First-principles data

- AgBiS2 (R-3m), +3.6% uniaxial strain along [11-20], other dimensions held: DFT-PBEsol average distance from each atom to its closest neighbor 2.735 Å, shortest bond length from Bi to its first coordination sphere 2.844 Å, longest Bi–X distance (X = first-shell neighbor) 2.858 Å